Compound; System; Theory; Remark; Result
amorphous Ga-Zn oxide (Ga:Zn = 5:1); "O atom (bonded to 2 Ga and 1 Zn; 2.14 Å from the defect) at an O vacancy (charge +2; the missing O was bonded to 3 Ga; nearest metals Ga at 2.3 Å, Ga at 2.3 Å, Ga at 2.6 Å, Ga at 2.8 Å and Ga at 3.5 Å)"; DFT-r2SCAN; "such values missed their lab check; a learned potential made the glass"; "NQCC C_Q for ¹⁷O 4.85 MHz; electric-field-gradient (EFG) asymmetry η 0.80"
amorphous In-Zn oxide (In:Zn = 1:3); "O atom (bonded to 2 In and 2 Zn; 2.70 Å from the defect) at an O vacancy holding two H (charge 0; as two H on metals; the missing O was bonded to 1 In and 3 Zn; nearest metals Zn at 2.1 Å, Zn at 2.1 Å, Zn at 2.3 Å, In at 2.3 Å and Zn at 3.2 Å)"; DFT-r2SCAN; "such values missed their lab check; a learned potential made the glass"; "NQCC C_Q for ¹⁷O 3.73 MHz; electric-field-gradient (EFG) asymmetry η 0.74"
amorphous In-Ga-Zn oxide (In:Ga:Zn = 1:3:2); O atom (bonded to 2 In and 2 Zn at 1.93 to 2.28 Å), defect-free, quenched sample 1; r2SCAN with semicore states; "such values missed their lab check; a learned potential made the glass"; NQCC C_Q for ¹⁷O 2.74 MHz
amorphous InGaZnO4 of low density (4.75 g/cm³); O atom (bonded to 2 In and 1 Zn at 1.91 to 2.07 Å), defect-free, quenched sample 4; DFT-r2SCAN; "such values missed their lab check; a learned potential made the glass; the sign means little, as η is near 1"; "NQCC C_Q for ¹⁷O 5.61 MHz; electric-field-gradient (EFG) asymmetry η 0.98"
amorphous InGaO_x (In/Ga = 1/1); O atom (bonded to 1 In and 2 Ga at 1.85 to 2.15 Å), defect-free, quenched sample 3; LAK on r2SCAN geometries; "such values missed their lab check; a learned potential made the glass"; NQCC C_Q for ¹⁷O 3.81 MHz
amorphous In-Ga-Zn oxide (In:Ga:Zn = 2:1:2); O atom (bonded to 2 In and 2 Zn at 2.02 to 2.14 Å), defect-free, quenched sample 3; DFT-r2SCAN; "such values missed their lab check; a learned potential made the glass"; "NQCC C_Q for ¹⁷O -1.48 MHz; electric-field-gradient (EFG) asymmetry η 0.64"
amorphous In-Ga oxide (In:Ga = 1:5); "O atom (bonded to 3 Ga; 3.99 Å from the defect) at an O vacancy (charge +2; the missing O was bonded to 3 Ga; nearest metals Ga at 2.1 Å, Ga at 2.6 Å, Ga at 2.7 Å, Ga at 3.1 Å and Ga at 3.4 Å)"; HSE06 on r2SCAN geometries; "such values missed their lab check; a learned potential made the glass; includes a lasting rearrangement of the glass"; NQCC C_Q for ¹⁷O 4.86 MHz
amorphous InGaO_x (In/Ga = 3/1); O atom (bonded to 3 In and 1 Ga at 2.02 to 2.13 Å), defect-free, quenched sample 1; LAK on r2SCAN geometries; "such values missed their lab check; a learned potential made the glass"; NQCC C_Q for ¹⁷O 0.53 MHz